Br4 Cl1 Ge2 I1 K2 (Pm) was studied in SevenNet-l3i5+D3(BJ) (machine-learned potential), where its ΔHf equals -1.3 eV/atom.